Computed values

AgAlTi2O6 [No. 123] was studied in SevenNet-0 (machine-learned potential), where its min. optical phonon freq. at Γ (imag. as negative) equals -315.2 cm^-1.
Within GGA-PBEsol, RbLaS2 [No. 166] (+1.6% uniaxial strain along [0001]) is found to have a min. optical phonon freq. at Γ (imag. as negative) of 65.74 cm^-1, a mean high-frequency relative permittivity of 4.800, a static refractive index n(0) averaged over directions of 2.191 and a birefringence (ne − no) of -0.267.
lanthanum oxytelluride [No. 139] was studied in GGA-PBE, where its min. optical phonon freq. at Γ (imag. as negative) equals 66.73 cm^-1, its mean high-frequency relative permittivity equals 7.055, its static refractive index n(0) averaged over directions equals 2.656 and its birefringence (ne − no) equals -0.243.
Within GGA-PBE, rhombohedral barium titanate [No. 160] (+2% biaxial strain in the (0001) plane) is found to have a min. optical phonon freq. at Γ (imag. as negative) of 135.5 cm^-1, a mean high-frequency relative permittivity of 5.302, a static refractive index n(0) averaged over directions of 2.303 and a birefringence (ne − no) of -0.190. In the lab, unstrained BaTiO3 (P4mm) shows an electronic permittivity of 5.76 (square of refractive index) and a refractive index of 2.365 (at 546 nm). In the lab, unstrained BaTiO3 (tetragonal, P4mm) shows a size of the birefringence of 0.055 (single crystal, at 589 nm, 298 K, optically negative, nc < na).
Within PET-OMat-S (machine-learned potential), Ta6NbC7 [No. 71] is found to have a min. optical phonon freq. at Γ (imag. as negative) of 82.43 cm^-1.
Within GGA-PBE, NaH [Fm-3m] (+2% biaxial strain in the (001) plane, other dimensions held) is found to have a min. optical phonon freq. at Γ (imag. as negative) of 426.0 cm^-1 and a mean high-frequency relative permittivity of 3.125.
Al2Rh [P4/mmm] (+2.25% shear strain between [100] and [001]) was studied in PET-OMat-S (machine-learned potential), where its min. optical phonon freq. at Γ (imag. as negative) equals 180.9 cm^-1.
WCo2Al [P4/mmm] (on the lattice of NbCo2Al) was studied in GGA-PBE, where its min. optical phonon freq. at Γ (imag. as negative) equals 142.5 cm^-1.
hcp iridium (-3% biaxial strain in the (0001) plane, other dimensions held) was studied in GGA-PBE, where its min. optical phonon freq. at Γ (imag. as negative) equals 126.8 cm^-1.
magnesium silicon arsenide [No. 33] was studied in PET-OMAD-S (machine-learned potential), where its min. optical phonon freq. at Γ (imag. as negative) equals 53.67 cm^-1.
Ti7CrN8 [No. 164] was studied in SevenNet-l3i5 (machine-learned potential), where its min. optical phonon freq. at Γ (imag. as negative) equals 39.76 cm^-1.
Within GGA-PBEsol, InBNSb [No. 156] is found to have a min. optical phonon freq. at Γ (imag. as negative) of 64.05 cm^-1.